DFT results

[DFT (r2SCAN)] orthorhombic IrNiGeSi in Pmc2₁, No. 26, [001] axis strained by +3.6%, remaining dimensions unchanged: mean distance to the closest neighbouring atom = 2.384 angstrom, minimum first-shell coordination distance d_min of Ge = 2.374 angstrom, longest Ge–neighbour distance in the first coordination sphere = 2.855 angstrom
[DFT (LDA)] rhombohedral CaPbPt₃O₈ in R3m, No. 160: average volume per atom = 13.5 A^3/atom
[r2SCAN+D4] rhombohedral Bi₂SSeTe in R3m, No. 160: calculated minimum vertical band gap = 1.322 eV
[DFT (LDA)] orthorhombic SrTaNb₂O₆ in Amm2, No. 38: density ρ = 7.467 g/cm^3, mean distance to the closest neighbouring atom = 2.025 angstrom, a = 2.891 angstrom, cell parameter along the b axis = 11.62 angstrom, c-axis lattice parameter = 7.289 angstrom, ⟨d⟩ from the Sr site to its 10 NNs = 2.647 angstrom
[PBE+U] orthorhombic La₃CoPbO₈ in Cmcm, No. 63: highest spin moment of any atom = 3.000 μ_B
[DFT-PBE] chalcopyrite magnesium silicon nitride in I4̄2d, No. 122, +2.25% biaxial strain parallel to (001), zero out-of-plane strain: energy difference ΔE with respect to the unstrained lattice = 12.53 meV/atom, mean in-plane stress σ∥ (positive = tensile) = 8.057 GPa
[vdW-DF-cx] 2H-tungsten diselenide in P6₃/mmc, No. 194, [11̄00] axis strained by +1.6%, remaining dimensions unchanged: lowest q = 0 optical phonon frequency ν_opt (minus sign if imaginary) = 18.60 cm^-1
[PET-OMat-S (machine-learned potential)] monoclinic Nb₄VC₂N₃ in Cm, No. 8: average volume per atom = 10.8 A^3/atom
[DFT (r2SCAN)] monoclinic GeCPb₆ in Cm, No. 8: formation enthalpy = 0.38 eV/atom
[MACE-MPA-0 (machine-learned potential)] rhombohedral Ta₂Ru₂Ni₃Si₈ in R3m, No. 160, biaxial ε∥ = +1.5%, (0001) plane: energy difference ΔE with respect to the unstrained lattice = 2.555 meV/atom, mean in-plane stress σ∥ (positive = tensile) = 1.795 GPa
[DFT-PBEsol] AlB2-type scandium diboride: D(E) averaged from about 0.2 eV below to about 0.2 eV above EF = 0.306 states/eV per atom, mean Fermi speed = 6.079 10⁵ m/s
[DFT-PBE] NaHTeO4 in P21/c: average volume per atom = 14.9 A^3/atom
[vdW-DF-C09] trigonal Zn₂SSe in P3m1, No. 156: average volume per atom = 21.5 A^3/atom
[DFT-PBE] orthorhombic GeSi₂O₆ in C222, No. 21, 3 GPa: longest Si–neighbour distance in the first coordination sphere = 1.629 angstrom, volumetric strain = -2.569 %
[DFT-PBEsol] monoclinic Sr₂Ga₃Al₅ in P2, No. 3, under uniaxial strain of -1.2% in the [001] direction: D(E) averaged from about 0.2 eV below to about 0.2 eV above EF = 0.228 states/eV per atom, energy difference ΔE with respect to the unstrained lattice = 0.908 meV/atom, stress along the uniaxial loading direction (positive for tension) = -1.117 GPa
[DFT-PBEsol] monoclinic Pb₆SSe₃Te₂ in Pm, No. 6, under uniaxial strain of +3% in the [001] direction: longest Se–neighbour distance in the first coordination sphere = 3.138 angstrom, mean lateral strain ε_lat = -1.003 %